low-cristobalite SiO2 (101) facet terminated by single silanols at 4.9/nm², Zr atom (in C6H17N3Zr; bonded to 3 N, and to 2 O of the surface) of the adsorbed product of the step O-Zr(NMe2)3* + H → O-Zr(NMe2)2(NMeCH2)* + H2 (earlier: Zr(NMe2)4 binds at O-H and loses NMe2 as HNMe2), at a coverage of 0.61/nm² by HSE06 ΔSCF on r2SCAN+rVV10 geometries (remark: its lab check passed, but had no case like this; its calibration, in a metal, may not carry over; the product may have lower forms; less sure for a transition metal in a compound) → BE(Zr 3d5/2) relative to E_vac of the surface prior to adsorption (single-line experimental calibration) 185.54 eV
(2×1)-reconstructed Ge(100) surface with one Ge–OH and one Ge–H per dimer, all Ge–OH on the same side of the row, Zr atom (in C6H18N3Zr; bonded to 3 N, and to O of the surface) of the adsorbed product of the step O-H* + Zr(NMe2)4 → O-Zr(NMe2)3* + HNMe2, at a coverage of 0.78/nm² by HSE06 ΔSCF on r2SCAN+rVV10 geometries (remark: its lab check passed, but had no case like this; its calibration, in a metal, may not carry over; the product may have lower forms; less sure for a transition metal in a compound) → BE(Zr 3d5/2) relative to E_vac of the surface prior to adsorption (single-line experimental calibration) 185.08 eV
clean monoclinic ZrO2(-111) slab, surface Zr atom (bonded to 6 O, and to N of the adsorbate; 0.8 Å below the adsorbate-free surface's top heavy atom; one of 2 alike) beside intact adsorbed Zr(NMe2)4, at a coverage of 0.75/nm² by HSE06 ΔSCF on r2SCAN+rVV10 geometries (remark: its lab check passed, but had no case like this; its calibration, in a metal, may not carry over; at best metastable, as a reacted form is lower; less sure for a transition metal in a compound) → BE(Zr 3d5/2) relative to E_vac of the surface prior to adsorption (single-line experimental calibration) 186.49 eV
amorphous Si2N2O with surface densities of 1.7 NH2, 3.4 OH and 3.4 NH per nm², Zr atom (bonded to 4 Cl, and to 2 N of the surface) of intact adsorbed ZrCl4, at a coverage of 0.85/nm² by r2SCAN ΔSCF on r2SCAN+rVV10 geometries (remark: its lab check passed, but had no case like this; one small patch, and a learned potential made the glass; the surface is metastable, as it has a lower form; its calibration, in a metal, may not carry over; less sure for a transition metal in a compound) → BE(Zr 3d5/2) relative to E_vac of the surface prior to adsorption (single-line experimental calibration) 187.43 eV
amorphous Al2O3 with 7.2 OH per nm², Zr atom (bonded to 4 N, and to O of the surface) of intact adsorbed Zr(NMe2)4, coverage 0.45 per nm² by PBEsol ΔSCF on r2SCAN+rVV10 geometries (remark: its lab check passed, but had no case like this; one small patch, and a learned potential made the glass; the surface is metastable, as it has a lower form; its calibration, in a metal, may not carry over; at best metastable, as a reacted form is lower; less sure for a transition metal in a compound) → BE(Zr 3d5/2) relative to E_vac of the surface prior to adsorption (single-line experimental calibration) 185.52 eV